| Crystal | System | Method | Remark | Result |
|---|---|---|---|---|
| amorphous indium zinc oxide with an atomic In:Zn ratio of 1:2 | metal with a share of the trapped electrons at interstitial H (charge -1; with two electrons trapped on metals) | HSE06 on r²SCAN geometries | such values missed their lab check, which had only other elements; a learned potential made the glass; most sites may ionize in a larger cell; most sites include a lasting rearrangement of the glass; most sites are probably less stable than at charge +1 | size of the quadrupole coupling C_Q of ¹¹⁵In (mean over the 4 sites where it's bonded to 5 O) 152 MHz |
| amorphous indium gallium zinc oxide with an atomic ratio of In:Ga:Zn = 1:3:2 | metal with a share of the trapped electrons at interstitial H (charge -1; with two electrons trapped on metals) | LAK on r²SCAN geometries | such values missed their lab check, which had only other elements; a learned potential made the glass; some sites may ionize in a larger cell; some sites include a lasting rearrangement of the glass; most sites are probably less stable than at charge +1 | size of the quadrupole coupling C_Q of ¹¹⁵In (mean over 27 sites where that is In) 323 MHz; size of the quadrupole coupling C_Q of ¹¹⁵In (lowest of 27 sites where that is In) 127 MHz; size of the quadrupole coupling C_Q of ¹¹⁵In (highest of 27 sites where that is In) 517 MHz; scatter (1σ) of the size of the quadrupole coupling C_Q of ¹¹⁵In (over 27 sites where that is In) 102 MHz; size of the quadrupole coupling C_Q of ¹¹⁵In (mean over the 7 sites where it's bonded to 3 O) 321 MHz; size of the quadrupole coupling C_Q of ¹¹⁵In (mean over the 13 sites where it's bonded to 4 O) 316 MHz |
| amorphous indium gallium zinc oxide with an atomic ratio of In:Ga:Zn = 1:1:2 | metal atom (of those within 4 Å) whose 1s level changes most at interstitial H (charge +1) | HSE06 on r²SCAN geometries | such values missed their lab check, which had only other elements; a learned potential made the glass; some sites include a lasting rearrangement of the glass | size of the quadrupole coupling C_Q of ¹¹⁵In (mean over 6 sites where that is In) 200 MHz; size of the quadrupole coupling C_Q of ¹¹⁵In (lowest of 6 sites where that is In) 107 MHz; size of the quadrupole coupling C_Q of ¹¹⁵In (highest of 6 sites where that is In) 356 MHz; scatter (1σ) of the size of the quadrupole coupling C_Q of ¹¹⁵In (over 6 sites where that is In) 95 MHz |
| amorphous indium gallium oxide with an atomic In:Ga ratio of 1:2 | metal with a share of the trapped electrons at interstitial H (charge -1; with two electrons trapped on metals) | LAK on r²SCAN geometries | such values missed their lab check, which had only other elements; a learned potential made the glass; some sites may ionize in a larger cell; some sites aren't minima in HSE06; most sites include a lasting rearrangement of the glass; most sites are probably less stable than at charge +1 | size of the quadrupole coupling C_Q of ¹¹⁵In (mean over the 10 sites where it's bonded to 5 O) 259 MHz |
| low-density non-crystalline InGaZnO4 (mass density 4.75 g/cm³) | metal with a share of the trapped electrons at an O vacancy holding one H (charge -1; with two electrons trapped on metals) | r²SCAN | such values missed their lab check, which had only other elements; a learned potential made the glass; most sites may ionize in a larger cell; some sites aren't minima in HSE06; some sites include a lasting rearrangement of the glass; most sites are probably less stable than at charge +1 | size of the quadrupole coupling C_Q of ¹¹⁵In (mean over the 3 sites where it's bonded to 5 O) 189 MHz |
| amorphous indium zinc oxide with an atomic In:Zn ratio of 1:1 | metal with a share of the trapped electrons at interstitial H (charge -1; with two electrons trapped on metals) | HSE06 on r²SCAN geometries | such values missed their lab check, which had only other elements; a learned potential made the glass; most sites may ionize in a larger cell; some sites aren't minima in HSE06; most sites include a lasting rearrangement of the glass; most sites are probably less stable than at charge +1 | size of the quadrupole coupling C_Q of ¹¹⁵In (mean over the 7 sites where it's bonded to 5 O) 252 MHz |
| amorphous indium gallium zinc oxide with an atomic ratio of In:Ga:Zn = 3:2:1 | metal atom (of those within 4 Å) whose 1s level changes most at interstitial H (charge +1) | r²SCAN | such values missed their lab check, which had only other elements; a learned potential made the glass; some sites include a lasting rearrangement of the glass | size of the quadrupole coupling C_Q of ¹¹⁵In (mean over 12 sites where that is In) 257 MHz; size of the quadrupole coupling C_Q of ¹¹⁵In (lowest of 12 sites where that is In) 108 MHz; size of the quadrupole coupling C_Q of ¹¹⁵In (highest of 12 sites where that is In) 408 MHz; scatter (1σ) of the size of the quadrupole coupling C_Q of ¹¹⁵In (over 12 sites where that is In) 94 MHz |
| amorphous indium gallium oxide with an atomic In:Ga ratio of 3:1 | nearest metal to an H on metal at an O vacancy holding two H (charge 0) | r²SCAN | such values missed their lab check, which had only other elements; a learned potential made the glass | size of the quadrupole coupling C_Q of ¹¹⁵In (mean over 7 sites where that is In) 183 MHz; size of the quadrupole coupling C_Q of ¹¹⁵In (lowest of 7 sites where that is In) 76 MHz; size of the quadrupole coupling C_Q of ¹¹⁵In (highest of 7 sites where that is In) 241 MHz; scatter (1σ) of the size of the quadrupole coupling C_Q of ¹¹⁵In (over 7 sites where that is In) 57 MHz |